Simulation summary

At the HSEsol level, TiNb2Mo9 in Immm shows a volume per atom of 15.4 A^3/atom.